Calculated properties

Calculations on the reaction Ru(CH2CHCHCH2)(PhEt)* → Ru(PhEt)* + CH2CHCHCH2* on Ru(0001) precovered with 0.6 PhEt per nm² (1.59 nm² cell, PhEt: ethylbenzene) with harmonic transition-state theory on RPBE//rev-vdW-DF2 (remark: DFT didn't follow the whole path; may be too fast, as any rise to the separated fragments isn't counted) yield a log10 of the probability of reaction per impinging gas molecule at 300 °C, provided the layer does not block it of -10.6.